Simulation summary

In2Pb7 (P-31m) / vdW-DF-cx (remark: doubtful) / density of states within about 0.2 eV of the Fermi energy: 0.426 states/eV per atom